Cs4PaU3S12 [Im-3m, No. 229] | r2SCAN+rVV10 shifted to the HSE06 gap | n(0): 2.78 | high-frequency relative permittivity: 7.75 | refractive index at a wavelength of 589 nm: 2.88 | energy at which direct absorption first reaches 1 per micrometre: 1.60 eV | calculated absorption edge offset above Eg: 0.00 eV | energy at which direct absorption first reaches 10 per micrometre: 1.70 eV
Ba5Bi5O13 [C2, No. 5] | r2SCAN shifted to the HSE06 gap | n(0): 2.46 | high-frequency relative permittivity: 6.06 | refractive index at a wavelength of 589 nm: 2.51 | birefringence Δn at long wavelengths: 0.114 | birefringence value (Δn) at λ = 589 nm: 0.285 | energy at which direct absorption first reaches 1 per micrometre: 1.01 eV
Rb2CeNpO6 [Fm-3m] | r2SCAN shifted to the HSE06 gap | n(0): 2.10 | high-frequency relative permittivity: 4.40 | refractive index at a wavelength of 589 nm: 2.17 | constringence: 20 | energy at which direct absorption first reaches 1 per micrometre: 4.21 eV | calculated absorption edge offset above Eg: 0.72 eV
BaMn2O4 [P2_1/m, No. 11] | r2SCAN+U shifted to the HSE06 gap | n(0): 2.03 | high-frequency relative permittivity: 4.13 | refractive index at a wavelength of 589 nm: 2.09 | birefringence Δn at long wavelengths: 0.254 | birefringence value (Δn) at λ = 589 nm: 0.286 | constringence: 24
NpHfS4 [C2/m, No. 12] | r2SCAN+rVV10 shifted to the HSE06 gap | n(0): 2.56 | high-frequency relative permittivity: 6.56 | refractive index at a wavelength of 589 nm: 2.77 | birefringence Δn at long wavelengths: 0.374 | birefringence value (Δn) at λ = 589 nm: 0.474 | energy at which direct absorption first reaches 1 per micrometre: 2.56 eV
Li3YBi2S6 [C2/m, No. 12] | r2SCAN shifted to the HSE06 gap with spin–orbit coupling | n(0): 2.90 | high-frequency relative permittivity: 8.38 | refractive index at a wavelength of 589 nm: 3.40 | birefringence Δn at long wavelengths: 0.176 | birefringence value (Δn) at λ = 589 nm: 0.341 | energy at which direct absorption first reaches 1 per micrometre: 2.30 eV
Ba2LaBiO6 [R-3, No. 148] | r2SCAN shifted to the HSE06 gap | n(0): 2.03 | high-frequency relative permittivity: 4.14 | refractive index at a wavelength of 589 nm: 2.09 | birefringence Δn at long wavelengths: 0.030 | birefringence value (Δn) at λ = 589 nm: 0.033 | constringence: 24
Sr2BiFeO6 [I4/m, No. 87] | r2SCAN+U shifted to the HSE06 gap | n(0): 2.29 | high-frequency relative permittivity: 5.22 | refractive index at a wavelength of 589 nm: 2.50 | birefringence Δn at long wavelengths: 0.063 | birefringence value (Δn) at λ = 589 nm: 0.104 | energy at which direct absorption first reaches 1 per micrometre: 2.56 eV
Cs3KPo2 [P-4m2, No. 115] | r2SCAN+rVV10 shifted to the HSE06 gap | n(0): 1.98 | high-frequency relative permittivity: 3.92 | refractive index at a wavelength of 589 nm: 2.17 | birefringence Δn at long wavelengths: 0.001 | birefringence value (Δn) at λ = 589 nm: 0.003 | energy at which direct absorption first reaches 1 per micrometre: 2.54 eV
C10H8Br2CdCl2N2 [P2_1/c, No. 14] | r2SCAN+rVV10 shifted to the HSE06 gap | n(0): 1.82 | high-frequency relative permittivity: 3.32 | refractive index at a wavelength of 589 nm: 1.87 | birefringence Δn at long wavelengths: 0.299 | birefringence value (Δn) at λ = 589 nm: 0.330 | constringence: 26
AuScSnSeS2 [Cmcm] | r2SCAN shifted to the HSE06 gap | n(0): 3.39 | high-frequency relative permittivity: 11.5 | refractive index at a wavelength of 589 nm: 4.58 | birefringence Δn at long wavelengths: 0.289 | birefringence value (Δn) at λ = 589 nm: 1.323 | energy at which direct absorption first reaches 1 per micrometre: 1.77 eV
Mg2MnWO6 [R3, No. 146] | r2SCAN+U shifted to the HSE06 gap | n(0): 2.11 | high-frequency relative permittivity: 4.44 | refractive index at a wavelength of 589 nm: 2.21 | birefringence Δn at long wavelengths: 0.019 | birefringence value (Δn) at λ = 589 nm: 0.018 | constringence: 13
AgScSe2 [P-42_1m, No. 113] | r2SCAN shifted to the HSE06 gap | n(0): 3.05 | high-frequency relative permittivity: 9.30 | refractive index at a wavelength of 589 nm: 3.83 | birefringence Δn at long wavelengths: 0.060 | birefringence value (Δn) at λ = 589 nm: 0.034 | energy at which direct absorption first reaches 1 per micrometre: 2.04 eV
zircon-type samarium orthovanadate | r2SCAN shifted to the HSE06 gap | n(0): 2.02 | high-frequency relative permittivity: 4.07 | refractive index at a wavelength of 589 nm: 2.07 | birefringence Δn at long wavelengths: 0.166 | birefringence value (Δn) at λ = 589 nm: 0.180 | constringence: 29
C18H36B20Cu2 [P-1] | r2SCAN+rVV10 shifted to the HSE06 gap | n(0): 1.82 | high-frequency relative permittivity: 3.30 | refractive index at a wavelength of 589 nm: 1.85 | birefringence Δn at long wavelengths: 0.116 | birefringence value (Δn) at λ = 589 nm: 0.136 | constringence: 30
Cu2Pt(NH3)2(CN)6 [P-3m1, No. 164] | r2SCAN+rVV10 shifted to the HSE06 gap | n(0): 1.83 | high-frequency relative permittivity: 3.35 | refractive index at a wavelength of 589 nm: 1.89 | birefringence Δn at long wavelengths: 0.134 | birefringence value (Δn) at λ = 589 nm: 0.158 | constringence: 18
MgGa2SiAs4 [I-42m, No. 121] | r2SCAN shifted to the HSE06 gap | n(0): 3.12 | high-frequency relative permittivity: 9.76 | refractive index at a wavelength of 589 nm: 3.63 | birefringence Δn at long wavelengths: 0.038 | birefringence value (Δn) at λ = 589 nm: 0.150 | energy at which direct absorption first reaches 1 per micrometre: 1.68 eV
IrTe6I3 [R-3c, No. 167] | r2SCAN+rVV10 shifted to the HSE06 gap | n(0): 3.72 | high-frequency relative permittivity: 13.9 | refractive index at a wavelength of 589 nm: 4.06 | birefringence Δn at long wavelengths: 0.476 | birefringence value (Δn) at λ = 589 nm: 0.480 | energy at which direct absorption first reaches 1 per micrometre: 1.30 eV
C10H6CrO5 [P-1, No. 2] | r2SCAN+rVV10 shifted to the HSE06 gap | n(0): 1.91 | high-frequency relative permittivity: 3.64 | refractive index at a wavelength of 589 nm: 1.99 | birefringence Δn at long wavelengths: 0.094 | birefringence value (Δn) at λ = 589 nm: 0.170 | constringence: 13
RbKSiSeS2 [C2/m, No. 12] | r2SCAN+rVV10 shifted to the HSE06 gap | n(0): 1.94 | high-frequency relative permittivity: 3.75 | refractive index at a wavelength of 589 nm: 1.99 | birefringence Δn at long wavelengths: 0.125 | birefringence value (Δn) at λ = 589 nm: 0.149 | constringence: 22
TlGaOS [Pca21] | r2SCAN+rVV10 shifted to the HSE06 gap | n(0): 2.53 | high-frequency relative permittivity: 6.39 | refractive index at a wavelength of 589 nm: 2.78 | birefringence Δn at long wavelengths: 0.109 | birefringence value (Δn) at λ = 589 nm: 0.151 | energy at which direct absorption first reaches 1 per micrometre: 2.87 eV
NaLiPo [P4/nmm] | r2SCAN+rVV10 shifted to the HSE06 gap | n(0): 2.43 | high-frequency relative permittivity: 5.89 | refractive index at a wavelength of 589 nm: 2.75 | birefringence Δn at long wavelengths: 0.011 | birefringence value (Δn) at λ = 589 nm: 0.058 | energy at which direct absorption first reaches 1 per micrometre: 2.01 eV
Sr6CdSn(BO3)6 [R-3, No. 148] | r2SCAN shifted to the HSE06 gap | n(0): 1.73 | high-frequency relative permittivity: 2.98 | refractive index at a wavelength of 589 nm: 1.74 | birefringence Δn at long wavelengths: 0.005 | birefringence value (Δn) at λ = 589 nm: 0.006 | constringence: 61
Mg3CoCl8 [R-3m] | r2SCAN+U+rVV10 shifted to the HSE06 gap | n(0): 1.73 | high-frequency relative permittivity: 3.01 | refractive index at a wavelength of 589 nm: 1.76 | birefringence Δn at long wavelengths: 0.032 | birefringence value (Δn) at λ = 589 nm: 0.034 | constringence: 48
Ra2SrUO6 [P2_1/c, No. 14] | r2SCAN shifted to the HSE06 gap with spin–orbit coupling | n(0): 1.93 | high-frequency relative permittivity: 3.73 | refractive index at a wavelength of 589 nm: 1.97 | birefringence Δn at long wavelengths: 0.010 | birefringence value (Δn) at λ = 589 nm: 0.011 | constringence: 37
MgMnHfS4 [Imma, No. 74] | r2SCAN shifted to the HSE06 gap | n(0): 2.48 | high-frequency relative permittivity: 6.14 | refractive index at a wavelength of 589 nm: 2.72 | birefringence Δn at long wavelengths: 0.108 | birefringence value (Δn) at λ = 589 nm: 0.193 | energy at which direct absorption first reaches 1 per micrometre: 2.40 eV
RbNa2PuF6 [R3] | r2SCAN shifted to the HSE06 gap | n(0): 1.44 | high-frequency relative permittivity: 2.08 | refractive index at a wavelength of 589 nm: 1.45 | birefringence Δn at long wavelengths: 0.010 | birefringence value (Δn) at λ = 589 nm: 0.011 | constringence: 73
Tl2CaMgBr6 [R-3, No. 148] | r2SCAN shifted to the HSE06 gap with spin–orbit coupling | n(0): 1.98 | high-frequency relative permittivity: 3.91 | refractive index at a wavelength of 589 nm: 2.04 | birefringence Δn at long wavelengths: 0.041 | birefringence value (Δn) at λ = 589 nm: 0.046 | constringence: 21
GdAuOSe [Cmme, No. 67] | r2SCAN shifted to the HSE06 gap | n(0): 2.92 | high-frequency relative permittivity: 8.50 | refractive index at a wavelength of 589 nm: 3.41 | birefringence Δn at long wavelengths: 0.168 | birefringence value (Δn) at λ = 589 nm: 0.692 | energy at which direct absorption first reaches 1 per micrometre: 1.94 eV
SbP2O7 [P2_1, No. 4] | r2SCAN shifted to the HSE06 gap | n(0): 2.52 | high-frequency relative permittivity: 6.34 | birefringence Δn at long wavelengths: 0.850 | birefringence value (Δn) at λ = 589 nm: 1.356 | energy at which direct absorption first reaches 1 per micrometre: 1.33 eV | calculated absorption edge offset above Eg: 0.15 eV
Au2SiS3 [Pnnm, No. 58] | r2SCAN+rVV10 shifted to the HSE06 gap | n(0): 2.53 | high-frequency relative permittivity: 6.40 | refractive index at a wavelength of 589 nm: 2.72 | birefringence Δn at long wavelengths: 0.198 | birefringence value (Δn) at λ = 589 nm: 0.144 | energy at which direct absorption first reaches 1 per micrometre: 2.60 eV
Rb2PbPuO6 [R-3m, No. 166] | r2SCAN shifted to the HSE06 gap | n(0): 2.64 | high-frequency relative permittivity: 6.98 | refractive index at a wavelength of 589 nm: 2.88 | birefringence Δn at long wavelengths: 0.015 | birefringence value (Δn) at λ = 589 nm: 0.121 | energy at which direct absorption first reaches 1 per micrometre: 1.26 eV